Simulation summary

PBE0-D3(BJ) gives gaseous Sn(NEt2)4 a magnitude of the dipole moment of 0.48 D, a highest occupied molecular orbital (HOMO) energy of -5.66 eV, a calculated HOMO/LUMO gap, ΔE_H-L of 5.44 eV, a zero-point energy (ZPE) of 1459.1 kJ mol⁻¹, a standard molar entropy at 298 K of 787 J/(mol K) and a harmonic frequency of the mode with the highest IR intensity of 3122 cm⁻¹.
scalar-relativistic r2SCAN gives the Ru + Cs system (two neutral atoms in free space) (lowest state found, a positive value means Cs is the positive end of the dipole) a dipole moment at a separation of 1.4 Å of -0.19 D, a dipole moment at a separation of 1.5 Å of -0.67 D, a dipole moment at a separation of 1.6 Å of -0.40 D, a dipole moment at a separation of 1.8 Å of 0.51 D, a dipole moment at a separation of 2 Å of 1.68 D and a dipole moment at a separation of 2.2 Å of 2.97 D.
PBE0-D3(BJ) gives gaseous Sb(SiMe3)Cl2 a magnitude of the dipole moment of 3.75 D, a highest occupied molecular orbital (HOMO) energy of -6.71 eV, a calculated HOMO/LUMO gap, ΔE_H-L of 5.00 eV, a zero-point energy (ZPE) of 298.8 kJ mol⁻¹, a standard molar entropy at 298 K of 472 J/(mol K) and a harmonic frequency of the mode with the highest IR intensity of 862 cm⁻¹.
rev-vdW-DF2 gives gaseous Zr(C13H21)(Me)3 (C13H21 has SMILES CC(C)(C)c1cc[c-](C(C)(C)C)c1) (from the crystal with space group P21/c, 4 formula units per primitive cell, hypothetical packing copied from the Hf analogue) a net dipole moment of 1.68 D and an average zirconium–carbon bond length of 2.425 angstrom.
ωB97X-D3(BJ) predicts that gaseous Hf(OSiH2OSiH2OH)(CH3)Cp2 has a permanent electric dipole moment (μ) of 4.31 D.
ωB97M-V without VV10//ωB97X-D3(BJ) predicts that gaseous CoI (name: cobalt monoiodide) has a magnitude of the dipole moment of 4.92 D.
ωB97X-D3(BJ) predicts that gaseous OH has a permanent electric dipole moment (μ) of 1.75 D.
ωB97X-D3(BJ) gives gaseous MoH(N(SiH3)2)Cp2 a permanent electric dipole moment (μ) of 5.02 D.
rev-vdW-DF2 gives gaseous GeF4 (from the crystal with space group I-43m, 1 formula unit per primitive cell) a net dipole moment of 0.00 D, a lowest harmonic wavenumber of 184 cm⁻¹ and an average germanium–fluorine bond length of 1.713 angstrom.
ωB97M-V without VV10//ωB97X-D3(BJ) gives gaseous MnH(CO)4 (name: tetracarbonylhydridomanganese) a magnitude of the dipole moment of 1.59 D.
PBE0-D3(BJ) gives gaseous MgCpBr a magnitude of the dipole moment of 2.96 D, a highest occupied molecular orbital (HOMO) energy of -7.30 eV, a calculated HOMO/LUMO gap, ΔE_H-L of 6.42 eV, a zero-point energy (ZPE) of 223.1 kJ mol⁻¹, a standard molar entropy at 298 K of 344 J/(mol K) and a harmonic frequency of the mode with the highest IR intensity of 810 cm⁻¹.
rev-vdW-DF2 predicts that gaseous C12H27B (SMILES CC(C)(C)B(C(C)(C)C)C(C)(C)C) (from the crystal with space group P63) has a net dipole moment of 0.12 D, a lowest harmonic wavenumber of 63 cm⁻¹ and an average boron–carbon bond length of 1.631 angstrom.
scalar-relativistic r2SCAN gives the Cr + Zr system (two neutral atoms in free space) (lowest state found, a positive value means Zr is the positive end of the dipole) a dipole moment at a separation of 0.6 Å of -4.96 D, a dipole moment at a separation of 0.7 Å of -3.59 D, a dipole moment at a separation of 0.8 Å of -0.48 D, a dipole moment at a separation of 0.9 Å of 0.29 D, a dipole moment at a separation of 1 Å of 0.39 D and a dipole moment at a separation of 1.1 Å of 0.29 D.
ωB97M-V without VV10//ωB97X-D3(BJ) gives gaseous ZrCl3I (name: trichloroiodozirconium) a magnitude of the dipole moment of 0.32 D.
ωB97X-D3(BJ) gives gaseous Rh(C2H5)ClI(CO) a permanent electric dipole moment (μ) of 2.72 D.
ωB97M-V without VV10//ωB97X-D3(BJ) predicts that gaseous ReO2F3 (name: trifluorodioxorhenium) has a magnitude of the dipole moment of 0.47 D.